First-principles data

A free-standing 1.19 nm thick (111) film of Au in Fm-3m (5 atomic layers, with 6.8 N atoms/nm² adsorbed in an ordered layer on the top face) was studied in r²SCAN (remark: the adsorbed layer is unstable against desorbing as molecules), where its z(N) − z(highest film atom) equals 0.86 angstrom and its closest contact distance from adsorbed nitrogen to any gold atom equals 2.01 angstrom.